Within BEEF-vdW, tetragonal AuAgIn4 in P4/mmm, no. 123 is found to have a volume of 26.5 Å³/atom.